First-principles data

| Formula | Symmetry | Case | Method | Remark | ¹⁹⁷Au Fermi contact term a_iso [MHz] | Axial hyperfine constant b of the ¹⁹⁷Au nucleus (where A∥ = a + 2b) [MHz] |
|---|---|---|---|---|---|---|
| diamond cubic Si | Fd-3m | Au on Si's site next to interstitial Cr, charge +1, spin 1, about C3v symmetry, nucleus: Au with 4 Si at 2.36 to 2.49 Å and 1 Cr at 2.59 Å, part of the defect, 2.59 Å from the atom with the most spin | DD-PBE0 on HSE06 geometries | transition-metal guests' couplings missed their lab check; may be spin-contaminated; rough, as it's sensitive to the k-mesh; the orbital term is left out, and may be large | -12.4 | -0.09 |